{"compound": "reaction of H2SO4 with Hf(OH)3–OHf(OH)3 (model compound for HfO2) that cleaves the Hf–O linkage in aqueous solution", "system": "extra explicit H2O: 3, etchant: 1 mol/L, preassociated, pathway: metal binds incoming ligand first", "method": "ωB97M-V/SMD//B3LYP-D4", "remark": "this method missed its lab check; in ωB97M-V/SMD it lies below a neighboring minimum, so is no barrier from that side; includes the metal's uptake of water; the metal may hold too few waters; forms with a further bridge, which can be much lower, were left out", "Gibbs free energy of the second transition state (H transfer) relative to the separated reactants at 25 °C [kJ/mol]": -144.9}
{"compound": "aqueous Si-O scission with HF2⁻ as the etching species (Si(OSiH3)2Cl-OSiH3 cluster for SiO2)", "system": "with 3 extra explicit water molecules and 1 M etchant, via an associative route", "method": "ωB97M-V/SMD//B3LYP-D4", "remark": "this method missed its lab check; in ωB97M-V/SMD it lies below a neighboring minimum, so is no barrier from that side", "Gibbs free energy of the second transition state (H transfer) relative to the separated reactants at 25 °C [kJ/mol]": 25.6}
{"compound": "aqueous cleavage of the Si-Si bond of SiH3-SiH3 (a cluster model of silicon) by F⁻", "system": "with 3 extra explicit water molecules and 1 M etchant, via an associative route", "method": "DLPNO-CCSD(T)/CBS//B3LYP-D4 plus ωB97M-V/SMD solvation", "remark": "this method missed its lab check; no saddle was found, so a constrained structure stands in for it; in ωB97M-V/SMD it lies below a neighboring minimum, so is no barrier from that side", "Gibbs free energy of TS2 (Si–Si bond cleavage) relative to the separated reactants at 25 °C [kJ/mol]": 87.8}
{"compound": "aqueous cleavage of the Si-O bond of Si(OH)2-O in the ring Si(OH)2O(SiH2O)4 (a cluster model of SiO2) by water", "system": "neat H₂O, associative path, 3 added explicit H₂O", "method": "LC-ωPBE-D3(BJ)/SMD//B3LYP-D4", "remark": "this method missed its lab check; in ωB97M-V/SMD it lies below a neighboring minimum, so is no barrier from that side", "Gibbs free energy of TS2 (2 H transfers) relative to the separated reactants at 25 °C [kJ/mol]": 72.3, "Gibbs free energy of TS3 (H transfer) relative to the separated reactants at 25 °C [kJ/mol]": 70.7, "free energy of the Si–O bond-breaking transition state TS4 relative to the isolated reactants at 25 °C [kJ/mol]": 71.4}
{"compound": "aqueous cleavage of the Sb-O bond of Sb(OH)2-OSb(OH)2 (a cluster model of the native oxide of a III-V compound of Sb) by H2O2 (keeping its O-O bond)", "system": "with 3 extra explicit water molecules and 1 M etchant, via an associative route", "method": "LC-ωPBE-D3(BJ)/SMD//B3LYP-D4", "remark": "this method missed its lab check; no saddle was found, so a constrained structure stands in for it", "Gibbs free energy of TS2 (Sb–O bond cleavage) relative to the separated reactants at 25 °C [kJ/mol]": 40.1}
{"compound": "H3PO4-mediated Sn–O bond scission in aqueous Sn(OH)3-OSn(OH)2CH3 (a molecular model of a tin-oxo photoresist)", "system": "3 additional explicit waters, etchant concentration 1 mol/L, via initial coordination of the entering group to the metal", "method": "ωB97M-V/SMD//B3LYP-D4", "remark": "this method missed its lab check; no saddle was found, so a constrained structure stands in for it; in ωB97M-V/SMD it lies below a neighboring minimum, so is no barrier from that side; includes the metal's uptake of water; the metal may hold too few waters; forms with a further bridge, which can be much lower, were left out", "Gibbs free energy of TS2 (Sn–O bond cleavage) relative to the separated reactants at 25 °C [kJ/mol]": -37.6}
{"compound": "the aqueous cleavage of the Si-O bond of Si(OH)-O at a bridgehead of the cage Si(OSiH2O)3SiH (a cluster model of SiO2) by HF", "system": "3 further explicit waters, etchant at 1 mol/L, associative path", "method": "ωB97M-V/SMD//B3LYP-D4", "remark": "this method missed its lab check; in ωB97M-V/SMD it lies below a neighboring minimum, so is no barrier from that side", "G(TS2) − G(separated reactants) for Si–O bond breaking with H transfer at 25 °C [kJ/mol]": 45.2}
{"compound": "aqueous Si-N scission with HF2⁻ as the etching species (Si(CH3)(OH)2-NHSiH3 cluster for SiCN)", "system": "with 3 extra explicit water molecules and 1 M etchant, via an associative route", "method": "r2SCAN-D4/SMD//B3LYP-D4", "remark": "this method missed its lab check; in ωB97M-V/SMD it lies below a neighboring minimum, so is no barrier from that side", "Gibbs free energy of TS2 (Si–N bond cleavage) relative to the separated reactants at 25 °C [kJ/mol]": 7.7}
{"compound": "the aqueous cleavage of the Ge-H bond of Ge(SiH3)F2-H (a cluster model of SiGe) by HF2⁻", "system": "3 further explicit waters, etchant at 1 mol/L, associative path", "method": "ωB97M-V/SMD//B3LYP-D4", "remark": "this method missed its lab check; in ωB97M-V/SMD it lies below a neighboring minimum, so is no barrier from that side", "Gibbs free energy of TS2 (Ge–F bond formation and 2 H transfers) relative to the separated reactants at 25 °C [kJ/mol]": 53.8}
{"compound": "cleavage of the Si–Br bond in Si(SiH3)3–Br (a cluster model of halogen-etched silicon) by H3PO4 in aqueous solution", "system": "with 3 extra explicit water molecules and 1 M etchant, via an associative route", "method": "PBE0-D3(BJ)/SMD//B3LYP-D4", "remark": "this method missed its lab check; no saddle was found, so a constrained structure stands in for it", "Gibbs free energy of TS2 (Si–Br bond cleavage) relative to the separated reactants at 25 °C [kJ/mol]": 54.2}
{"compound": "neutral aqueous hydrolysis of GeH(GeH3)(SiH3)–SiH3 (a cluster mimicking SiGe) at the Ge–Si bond", "system": "pure water, 3 explicit water molecules added, direct reaction, no adduct formed", "method": "ωB97M-V/SMD//B3LYP-D4", "remark": "this method missed its lab check; in ωB97M-V/SMD it lies below a neighboring minimum, so is no barrier from that side", "Gibbs free energy of TS2 (2 H transfers) relative to the separated reactants at 25 °C [kJ/mol]": 188.9}
{"compound": "reaction of H3PO4 with Hf(OH)2F–OHf(OH)3 (model compound for HfO2) that cleaves the Hf–O linkage in aqueous solution", "system": "3 additional explicit waters, etchant concentration 1 mol/L, via initial coordination of the entering group to the metal", "method": "PBE0-D3(BJ)/SMD//B3LYP-D4", "remark": "this method missed its lab check; in ωB97M-V/SMD it lies below a neighboring minimum, so is no barrier from that side; includes the metal's uptake of water; the metal may hold too few waters; forms with a further bridge, which can be much lower, were left out", "Gibbs free energy of the second transition state (H transfer) relative to the separated reactants at 25 °C [kJ/mol]": -76.1}
{"compound": "reaction of HF with Si(OSiH3)(OH)2–OSiH3 (model compound for SiO2) that cleaves the Si–O linkage in aqueous solution", "system": "with 4 extra explicit water molecules and 1 M etchant, via an associative route", "method": "ωB97M-V/C-PCM//B3LYP-D4", "remark": "this method missed its lab check; in ωB97M-V/SMD it lies below a neighboring minimum, so is no barrier from that side", "Gibbs free energy of the second transition state (H transfer) relative to the separated reactants at 25 °C [kJ/mol]": 50.2, "Gibbs free energy of TS3 (Si-O bond cleavage) relative to the separated reactants at 25 °C [kJ/mol]": 48.8}
{"compound": "F⁻-induced Si–Ge bond scission in the SiGe model cluster Si(SiH3)2(OH)-GeH3 in water", "system": "with 3 extra explicit water molecules and 1 M etchant, via an associative route", "method": "ωB97M-V/C-PCM//B3LYP-D4", "remark": "this method missed its lab check; no saddle was found, so a constrained structure stands in for it", "Gibbs free energy of TS2 (Si–Ge bond cleavage) relative to the separated reactants at 25 °C [kJ/mol]": 52.9}
{"compound": "Si nitride Si-N bond cleavage by HF2⁻ (Si(NH2)(OH)2-NHSiH3 cluster, aqueous phase)", "system": "with 3 extra explicit water molecules and 1 M etchant, via an associative route", "method": "ωB97M-V/SMD//B3LYP-D4", "remark": "this method missed its lab check; in ωB97M-V/SMD it lies below a neighboring minimum, so is no barrier from that side", "Gibbs free energy of the second transition state (H transfer) relative to the separated reactants at 25 °C [kJ/mol]": 25.9, "Gibbs free energy of TS3 (H transfer) relative to the separated reactants at 25 °C [kJ/mol]": 24.6}
{"compound": "the aqueous cleavage of the Si-O bond of Si(OH)3-OH by HF2⁻ with NH4⁺", "system": "3 further explicit waters, etchant at 1 mol/L, its parts already together, associative path", "method": "ωB97M-V/SMD//B3LYP-D4", "remark": "this method missed its lab check; in ωB97M-V/SMD it lies below a neighboring minimum, so is no barrier from that side", "Gibbs free energy of the second transition state (H transfer) relative to the separated reactants at 25 °C [kJ/mol]": 37.1}
{"compound": "splitting of Si(CH3)(OH)2–OSiH3 (a cluster mimicking low-k organosilica) at the Si–O bond by HCl under aqueous conditions", "system": "microsolvated by 3 additional H2O, c(preassociated etchant) = 1 mol/L, associative path", "method": "ωB97M-V/SMD//B3LYP-D4", "remark": "this method missed its lab check; in ωB97M-V/SMD it lies below a neighboring minimum, so is no barrier from that side", "Gibbs free energy of TS2 (Si–O bond cleavage) relative to the separated reactants at 25 °C [kJ/mol]": 82.6}
{"compound": "Ge(GeH3)F2-H oxidation at the Ge-H bond (Ge cluster model, oxidant: H2O2, solvent: water)", "system": "stepwise oxidation mechanism, 3 additional explicit waters, etchant concentration 1 mol/L", "method": "ωB97M-V/SMD//B3LYP-D4", "remark": "this method missed its lab check; probably too high, as this functional overestimates saddles with a long O-O bond", "ΔG(TS2) vs. separated reactants (H–O forming, Ge–H and O–O breaking, 25 °C) [kJ/mol]": 134.0}
{"compound": "In–P bond oxidation in In(OH)2(H2O)-PH2 (InP cluster model) by aqueous H2O2", "system": "stepwise oxidation mechanism, 3 additional explicit waters, etchant concentration 1 mol/L", "method": "r2SCAN-D4/SMD//B3LYP-D4", "remark": "this method missed its lab check; in ωB97M-V/SMD it lies below a neighboring minimum, so is no barrier from that side; includes the metal's uptake of water; the metal may hold too few waters", "Gibbs free energy of TS2 (2 H transfers) relative to the separated reactants at 25 °C [kJ/mol]": -308.5}
{"compound": "the aqueous cleavage of the Si-O bond of Si(NH2)(OH)2-OSiH3 (a cluster model of silicon oxynitride) by H3PO4", "system": "3 further explicit waters, etchant at 1 mol/L, associative path", "method": "ωB97M-V/SMD//B3LYP-D4", "remark": "this method missed its lab check; in ωB97M-V/SMD it lies below a neighboring minimum, so is no barrier from that side", "Gibbs free energy of the second transition state (H transfer) relative to the separated reactants at 25 °C [kJ/mol]": 20.5}
{"compound": "the aqueous oxidation of the Ge-Ge bond of GeF3-GeH3 (a cluster model of germanium) by HO2⁻", "system": "3 further explicit waters, etchant at 1 mol/L, multistep oxidation", "method": "ωB97M-V/SMD//B3LYP-D4", "remark": "this method missed its lab check; in ωB97M-V/SMD it lies below a neighboring minimum, so is no barrier from that side", "G(TS2) − ΣG(isolated reactants) for the Ge–O bond-forming step at 25 °C [kJ/mol]": -28.8, "G_rel of the 4th TS (2 hydrogen transfers, 25 °C, zero at separated reactants) [kJ/mol]": 8.7}
{"compound": "aqueous cleavage of the Si-O bond of Si(OH)2-O in the ring Si(OH)2O(Si(OH)2O)2 (a cluster model of strained SiO2) by HF with H3O⁺", "system": "microsolvated by 3 additional H2O, c(preassociated etchant) = 1 mol/L, associative path", "method": "ωB97M-V/C-PCM//B3LYP-D4", "remark": "this method missed its lab check; in ωB97M-V/SMD it lies below a neighboring minimum, so is no barrier from that side", "Gibbs free energy of the second transition state (H transfer) relative to the separated reactants at 25 °C [kJ/mol]": 39.8}
{"compound": "the aqueous cleavage of the Si-C bond of SiF3-CH3 (a cluster model of a low-k organosilicate) by F⁻", "system": "no further explicit waters, etchant at 1 mol/L, associative path", "method": "r2SCAN-D4/SMD//B3LYP-D4", "remark": "this method missed its lab check; no saddle was found, so a constrained structure stands in for it; with so few waters the separated reactants lie too high, so the etchant seems too reactive", "Gibbs energy of the second transition state relative to the separated reactants (Si-C breaks, 25 °C) [kJ/mol]": 153.9}
{"compound": "Si nitride Si-N bond cleavage by HF2⁻ (Si(NH2)2(OH)-NHSiH3 cluster, aqueous phase)", "system": "with 3 extra explicit water molecules and 1 M etchant, via an associative route", "method": "ωB97M-V/SMD//B3LYP-D4", "remark": "this method missed its lab check; in ωB97M-V/SMD it lies below a neighboring minimum, so is no barrier from that side", "Gibbs free energy of the second transition state (H transfer) relative to the separated reactants at 25 °C [kJ/mol]": 40.2, "Gibbs free energy of TS3 (H transfer) relative to the separated reactants at 25 °C [kJ/mol]": 42.5, "free energy of the Si–N bond-breaking transition state TS4 relative to the isolated reactants at 25 °C [kJ/mol]": 2.7}
{"compound": "the aqueous cleavage of the Si-Br bond of SiH2(SiH3)-Br (a cluster model of silicon after a halogen's etch) by water", "system": "3 further explicit waters, in pure water, associative path", "method": "r2SCAN-D4/SMD//B3LYP-D4", "remark": "this method missed its lab check; in ωB97M-V/SMD it lies below a neighboring minimum, so is no barrier from that side", "G(TS2) − G(separated reactants) for Si–Br bond breaking with H transfer at 25 °C [kJ/mol]": 3.2}
{"compound": "the aqueous cleavage of the Si-O bond of Si(OSiH3)2(OH)-OSiH3 (a cluster model of SiO2) by acid hydrolysis with H3O⁺", "system": "3 further explicit waters, etchant at 1 mol/L, associative path", "method": "PBE0-D3(BJ)/SMD//B3LYP-D4", "remark": "this method missed its lab check; in ωB97M-V/SMD it lies below a neighboring minimum, so is no barrier from that side; probably too high, as the hydronium must stay beside the bond", "Gibbs free energy of the second transition state (H transfer) relative to the separated reactants at 25 °C [kJ/mol]": 84.4}
{"compound": "H3PO4-promoted aqueous hydrolysis of the B–O bond in the borosilicate glass model cluster B(OH)F–OSi(OH)3", "system": "with 3 extra explicit water molecules and 1 M etchant, via an associative route", "method": "ωB97M-V/C-PCM//B3LYP-D4", "remark": "this method missed its lab check; in ωB97M-V/SMD it lies below a neighboring minimum, so is no barrier from that side", "Gibbs free energy of the second transition state (H transfer) relative to the separated reactants at 25 °C [kJ/mol]": 11.1}
{"compound": "reaction in water in which HF, acting with H3PO4, cleaves the Si–O bond of a Si(OSiH3)(OH)2-OSiH3 cluster used to model SiO2", "system": "microsolvated by 3 additional H2O, c(preassociated etchant) = 1 mol/L, associative path", "method": "LC-ωPBE-D3(BJ)/SMD//B3LYP-D4", "remark": "this method missed its lab check; in ωB97M-V/SMD it lies below a neighboring minimum, so is no barrier from that side", "Gibbs free energy of the second transition state (H transfer) relative to the separated reactants at 25 °C [kJ/mol]": 38.0}
{"compound": "the aqueous cleavage of the Si-Cl bond of Si(SiH3)3-Cl (a cluster model of silicon after a halogen's etch) by HF", "system": "3 further explicit waters, etchant at 1 mol/L, associative path", "method": "LC-ωPBE-D3(BJ)/SMD//B3LYP-D4", "remark": "this method missed its lab check; no saddle was found, so a constrained structure stands in for it", "Gibbs free energy of TS2 (Si–Cl bond cleavage) relative to the separated reactants at 25 °C [kJ/mol]": 67.9}
{"compound": "Si–O bond cleavage in SiH2(OH)–OSiH3 (hydrogen silsesquioxane cluster model) by F⁻ in aqueous solution", "system": "with 3 extra explicit water molecules and 1 M etchant, via an associative route", "method": "r2SCAN-D4/SMD//B3LYP-D4", "remark": "this method missed its lab check; no saddle was found, so a constrained structure stands in for it", "Gibbs free energy of TS2 (Si–O bond cleavage) relative to the separated reactants at 25 °C [kJ/mol]": 49.6}
{"compound": "reaction of H2SO4 with Si(OSiH3)2F–OSiH3 (model compound for SiO2) that cleaves the Si–O linkage in aqueous solution", "system": "microsolvated by 3 additional H2O, c(preassociated etchant) = 1 mol/L, associative path", "method": "ωB97M-V/C-PCM//B3LYP-D4", "remark": "this method missed its lab check; in ωB97M-V/SMD it lies below a neighboring minimum, so is no barrier from that side", "Gibbs free energy of the second transition state (H transfer) relative to the separated reactants at 25 °C [kJ/mol]": 56.7, "Gibbs free energy of TS3 (Si-O bond cleavage) relative to the separated reactants at 25 °C [kJ/mol]": 69.2}
{"compound": "the aqueous cleavage of the Si-N bond of Si(NH2)2(OH)-NHSiH3 (a cluster model of silicon nitride) by water (helped by H2SO4)", "system": "3 further explicit waters, etchant at 1 mol/L, its parts already together, associative path", "method": "ωB97M-V/C-PCM//B3LYP-D4", "remark": "this method missed its lab check; in ωB97M-V/SMD it lies below a neighboring minimum, so is no barrier from that side", "Gibbs free energy of the second transition state (H transfer) relative to the separated reactants at 25 °C [kJ/mol]": -60.9, "TS4 Gibbs energy ΔG referenced to the separate reactants at 25 °C (transfer of hydrogen) [kJ/mol]": -51.3}